DFT results

- Hf2 Nb1 Si8 Ti1 (C222), neutral Hf-on-Si antisite defect (next to 3 Hf, 1 Nb, 9 Si and 1 Ti), 36-atom cell, from the pure elements: r2SCAN+SOC (remark: doubtful: it includes the strain energy of another functional's geometry) E$_{form}$ 1.37 eV
- Cd3SnS4 (P4/mmm), neutral Sn-on-Cd antisite (site 2 of 2), 32-atom cell, from the pure elements: PET-OMAD-S (machine-learned potential) E$_{form}$ 0.21 eV
- Bi5 Sn2 Sr4 (P$\bar{1}$), neutral missing Sn atom, 33-atom cell, from the pure elements: HSE06 (remark: doubtful: it includes the strain energy of another functional's geometry) E$_{form}$ 0.44 eV
- B1 Ga3 N2 P2 (P3m1), neutral missing B atom, 32-atom cell, from the pure elements: PET-MAD-S 1.6 (machine-learned potential) E$_{form}$ 3.52 eV
- As3 Ga2 In2 Sb1 (Pmm2), neutral Sb-on-Ga antisite defect (next to 2 As and 2 Sb), 32-atom cell, from the pure elements: PBEsol E$_{form}$ 1.52 eV
- Hf3 Sc1 Zn8 (P3m1), neutral missing Hf atom (next to 4 Hf and 12 Zn), 36-atom cell, from the pure elements: HSE06 (remark: doubtful: it includes the strain energy of another functional's geometry) E$_{form}$ 1.72 eV
- Pd3Bi2S2 (I213), neutral Bi vacancy, 28-atom cell, from the pure elements: LDA (remark: doubtful: it includes the strain energy of another functional's geometry) E$_{form}$ 1.79 eV
- Nb4 Ni1 P1 (P4/mcc), neutral P-on-Ni antisite defect, 24-atom cell, from the pure elements: LDA (remark: doubtful: it includes the strain energy of another functional's geometry) E$_{form}$ -2.30 eV
- As5 In7 Sb2 (Immm), neutral As self-interstitial, 28-atom cell, from the pure elements: PBEsol E$_{form}$ 0.66 eV
- Ir1 Rh6 Sc1 (Fm$\bar{3}$m), neutral Ir-on-Rh antisite defect, 32-atom cell, from the pure elements: PBEsol E$_{form}$ -0.02 eV
- SrGaSi (I41md), neutral Sr vacancy, 30-atom cell, from the pure elements: HSE06 (remark: doubtful: it includes the strain energy of another functional's geometry) E$_{form}$ 2.81 eV
- Al12 Rh1 Ru1 (Amm2), neutral missing Rh atom, 56-atom cell, from the pure elements: PBEsol E$_{form}$ 3.55 eV
- ZrGaAl2 (P4/mmm), neutral Zr vacancy, 32-atom cell, from the pure elements: TM (remark: doubtful: it includes the strain energy of another functional's geometry) E$_{form}$ 1.90 eV
- In3 La9 O2 (P$\bar{3}$m1), neutral In self-interstitial, 28-atom cell, from the pure elements: r²SCAN E$_{form}$ 1.61 eV
- Mo1 Nb11 (C2/m), neutral missing Nb atom (site 5 of 5), 36-atom cell, Mo-rich: r²SCAN E$_{form}$ 3.00 eV
- Mg1 Pb2 S4 Sn1 (P$\bar{1}$), neutral Mg self-interstitial, 32-atom cell, from the pure elements: PET-OMat-S (machine-learned potential) E$_{form}$ 0.54 eV
- Sc3Cu2Al7 (C2/m), neutral Al vacancy (6-fold site), 36-atom cell, from the pure elements: LDA (remark: doubtful: it includes the strain energy of another functional's geometry) E$_{form}$ 1.86 eV
- Pd2AgSn (P4/mmm), neutral He interstitial, 32-atom cell, from the pure elements: r²SCAN E$_{form}$ 2.74 eV
- In3Al3P5Sb (Cm), neutral P vacancy (site 4 of 5), 36-atom cell, from the pure elements: SevenNet-0+D3(BJ) (machine-learned potential) E$_{form}$ 2.39 eV
- Ge4 Si5 Sn3 (Cm), neutral missing Ge atom (site 3 of 4), 24-atom cell, from the pure elements: PET-OMAD-S (machine-learned potential) E$_{form}$ 1.65 eV
- ZrTa3Ir4Si4 (Pm), neutral Ir vacancy (site 3 of 4), 24-atom cell, from the pure elements: r²SCAN E$_{form}$ 2.98 eV
- C1 Ca2 Ga1 Ni2 (Immm), neutral Ca self-interstitial, 24-atom cell, from the pure elements: PET-OMAD-S (machine-learned potential) E$_{form}$ 1.87 eV
- Au1 Pt3 (Pmmm), neutral missing Pt atom (next to 4 Au and 8 Pt), 32-atom cell, Pt-rich: MS-B86bl (remark: doubtful: it includes the strain energy of another functional's geometry) E$_{form}$ 0.96 eV
- ScInGa2O6 (Cm), neutral O vacancy (next to 1 Ga), 30-atom cell, from the pure elements: GAM (remark: doubtful: it includes the strain energy of another functional's geometry) E$_{form}$ 4.05 eV